DFT results

adsorbed HCOO on Ru(0001) bearing 1.3 preadsorbed 1,5-cyclooctadiene (cod) molecules per nm², 1.59 nm² cell, cod: 1,5-cyclooctadiene by r2SCAN+rVV10//rev-vdW-DF2 (remark: the same calculation in rev-vdW-DF2 missed its lab check on clean surfaces; the clean surface's cell may differ in width) => coverage-induced change in adsorption energy from the clean surface (positive if weaker) 0.01 eV